{"compound": "cubic BaSr₃Ag₄", "space_group": "Im3̄m", "method": "r²SCAN", "EFG asymmetry parameter η at the Ag site": 0.00}
{"compound": "cubic Mn₂NbAl", "space_group": "Fm3̄m", "method": "r²SCAN", "interband contribution to ε2 at 3 eV": 15, "interband contribution to ε2 at 5 eV": 11}
{"compound": "cubic NbMnFeGa", "space_group": "F4̄3m", "method": "r²SCAN", "D(EF) [per eV per atom]": 0.30}
{"compound": "monoclinic Cs₂Ce₂MgSe₆", "space_group": "C2/m", "method": "HSE06", "calculated direct gap Eg^dir [eV]": 2.04, "bandgap calculated with spin–orbit coupling (SOC) [eV]": 1.82, "calculated lowest direct bandgap including spin-orbit interaction [eV]": 1.84}